First-principles data

According to r2SCAN+rVV10//rev-vdW-DF2, the reaction Ru(C2H5)Cp(CO)2* + H* → RuCp(CO)2* + C2H6* on Ru(0001) (remark: the same calculation in rev-vdW-DF2 missed its lab check) has an activation barrier from the separately adsorbed reactants of 1.27 eV. At the r2SCAN+rVV10//rev-vdW-DF2 level, Al(CH3)2* + MoO2Br2* → Al(CH3)2Br* + MoO2Br* on Mo(111) (remark: the same calculation in rev-vdW-DF2 missed its lab check; the barrier may be too low, as DFT didn't follow the whole path) shows an activation barrier from the separately adsorbed reactants of 0.67 eV.